Simulation summary

orthorhombic gadolinium aluminum oxide (Gd₃AlO₆) in Cmc2₁, no. 36 by r2SCAN meta-GGA => theoretical band gap 4.44 eV
orthorhombic scandium silicide (ScSi₃) in Cmcm, no. 63 by DFT (PBEsol) => theoretical band gap 0.00 eV
SiSe in Cmc21 by DD-r2SCANH with spin-orbit coupling => theoretical band gap 1.20 eV
Zr15ReO32 in P1 by HSE06 hybrid DFT => theoretical band gap 3.16 eV